Computed values

r²SCAN+U gives V2Tc2O9 (Immm, No. 71) a mean atomic volume of 13.9 Å³/atom.

r2SCAN gives Cu4TiTe4 (P-42m, No. 111) a crystal density of 6.19 g/cm^3, an E_compound − E_competing phases of 24 meV/atom and a cohesive energy of the solid of 3.59 eV per atom.